Computed values

crystal; symmetry; case; theory; remark; result; measured
1T-PtS₂; P-3m1; -; DFT (LDA); -; calculated Eg^dir 0.793 eV; -
CGe₅Si₄; Imm2; +3% biaxial strain in the (001) plane; DFT-HSE06; doubtful; calculated Eg^dir 0.281 eV; -
KSnAs; P63mc; -; GW (G0W0 from PBEsol); -; calculated Eg^dir 0.525 eV; -
Ga₂In₂SSe₃; Pm; -3.6% biaxial strain in the (001) plane; N12-SX; -; calculated Eg^dir 2.367 eV; -
In₂S₂Se₃; Cm; -; HSE06+D3(BJ); -; calculated Eg^dir 1.843 eV; -
Mg₄O₈SiSn; P3m1; -; DFT-PBEsol; -; calculated Eg^dir 2.975 eV; -
MgNaSb; P4/nmm; +2% uniaxial strain along [110]; LAK; -; calculated Eg^dir 1.610 eV; -
Xe; Im-3m; at 1.5 GPa; HSE06+D3; -; calculated Eg^dir 7.473 eV; Xe (solid, Fm-3m) at ambient pressure: band gap = 9.33 eV
Mg2Zn2S3Se; R3m; -; DFT-PBEsol; -; calculated Eg^dir 1.816 eV; -
LaPtSbO6; P312; -1.6% biaxial strain in the (10-10) plane; DFT-HSE06; -; "calculated Eg^dir 4.325 eV; energy difference ΔE with respect to the unstrained lattice 5.090 meV/atom; half-trace of the in-plane stress tensor (compression negative) -3.452 GPa"; -
Hf2S3Se; C2/m; -; HSE06+D3(BJ); -; calculated Eg^dir 1.511 eV; -
HfO₅SeZr; Pm; -1% uniaxial strain along [010]; rev-vdW-DF2; -; calculated Eg^dir 0.906 eV; -